DFT results

| Compound | Space group | Theory | Result |
|---|---|---|---|
| Cd4BeSe2Te3 | Imm2 | HSE06 | ρ 5.540 g/cm3; avg. NN distance rNN 2.650 Å; lattice parameter a 4.355 Å; unit-cell edge length b 4.356 Å; cell length c 31.59 Å; Be-site bond length averaged over the 4 nearest neighbours 2.525 Å |
| Sr4O3 | P-43m | r2SCAN | ρ 3.562 g/cm3; avg. NN distance rNN 2.432 Å; lattice parameter a 5.706 Å; Sr-site bond length averaged over the 3 nearest neighbours 2.432 Å |